Computed values

Task: estimate the rev-vdW-DF2 result for the band of the bend of OH bonded to Si (mixed with the Si-O stretch of OH bonded to Si; motion of the slab's own bonds; the higher in wavenumber of 2 such; one mode per cell) at the reacting site before the step O-H* + SiMe3Cl → O-SiMe2Cl* + CH4 on amorphous SiO2 with 4.1 OH per nm² (1.5 nm² cell) (remark: not checked against measurements; one small patch, and a learned potential made the glass; less sure, as it couples to atoms that were held).
Answer: integrated IR absorption intensity per cell, polarised along the surface normal 87 km/mol

Q: What does DFT-PBEsol give for the band of the symmetric C-H stretch of CH3 bonded to C (3 modes per cell) at the reacting site after the step Si-H* + Hf(NEtMe)4 → Si-Hf(NEtMe)3* + HNEtMe on H-terminated Si(100)-(2×1) (one H per dimer atom) (in-plane cell area of 1.2 nm²) (remark: not checked against measurements; the product may have lower forms; rough, from few k-points)?
A: The per-cell infrared absorption intensity summed over x and y in the surface plane is 84 km/mol.

Q: What does r2SCAN+rVV10 give for the band of the O-C stretch of CH3 bonded to O (one mode per cell) at the reacting site after the step N-H* + Hf(MeCp)2Me(OMe) → N-Hf(MeCp)2(OMe)* + CH4 on β-Si3N4(0001) with 6.0 NH2 and 6.0 NH per nm² (1.5 nm² cell) (remark: not checked against measurements; the product may have lower forms)?
A: The integrated IR absorption intensity per cell, polarised along the surface normal is 1.4 km/mol.

Task: estimate the r2SCAN+rVV10 result for the band of the O-H stretch of OH bonded to Hf (one mode per cell) at the reacting site before the step OH* + CF3COOH → O2CCF3* + H2O on hydroxylated monoclinic HfO<sub>2</sub>(-111) slab carrying 2.3 bridging and 2.3 terminal OH groups per square nanometer (in-plane cell area of 1.3 nm²) (remark: not checked against measurements).
Answer: integrated IR absorption intensity per cell, polarised along the surface normal 13 km/mol